According to PBEsol on HSE06 geometries, a P substitutional on Si adjacent to a vacant Si site in zincblende silicon carbide (polytype 3C, defect charge -1, total spin 1, point group close to Cs) has a net spin on all the C atoms of 1.86 electrons, a net spin on all the P atoms of 0.00 electrons and a net spin on all the Si atoms of 0.14 electrons.